DFT results

## low-density amorphous InGaZnO₄ (5.53 g/cm³), Ga atom (bonded to 4 O; 3.12 Å from the defect) at interstitial H (charge +1; as a hydroxyl; nearest metals Ga at 2.4 Å, Ga at 2.6 Å, Zn at 2.6 Å, Zn at 2.9 Å and Ga at 3.0 Å)
DFT-r2SCAN results
remark: such values missed their lab check; a learned potential made the glass
NQCC C_Q for Ga-71: 14.7 MHz
EFG asymmetry parameter η: 0.76